Simulation summary

- NbPb4Se2 [P3m1, #156]: r²SCAN+rVV10 net magnetic moment 0.00 μB per atom
- Mg13O36Te6Zn5 [P1, #1]: DFT-r2SCAN net magnetic moment 0.00 μB per atom
- half-Heusler CuMgSb: DFT-HSE06 net magnetic moment 0.00 μB per atom
- cubic perovskite F3MgRb [Pm-3m, #221]: r²SCAN+rVV10 net magnetic moment 0.00 μB per atom
- BiCsI4O12 [Cc, #9]: r²SCAN+rVV10 net magnetic moment 0.00 μB per atom
- AlBe3Ni2Pd2 [P4/mmm, #123]: DFT-r2SCAN net magnetic moment 0.00 μB per atom
- Tb6MgO6Cl8 [P-3m1]: DFT-r2SCAN (remark: 4f moments left out) net magnetic moment 0.00 μB per atom
- BiClF2 [P-3m1]: r²SCAN+rVV10 net magnetic moment 0.00 μB per atom
- Na5AgTe3 [P3m1]: r²SCAN+rVV10 net magnetic moment 0.00 μB per atom
- NaSe2Sn [R-3m, #166]: r²SCAN+rVV10 net magnetic moment 0.00 μB per atom
- AgKTe [Pnma, #62]: r²SCAN+rVV10 net magnetic moment 0.00 μB per atom
- C4CrSc3 [Immm, #71]: DFT-PBEsol net magnetic moment 0.00 μB per atom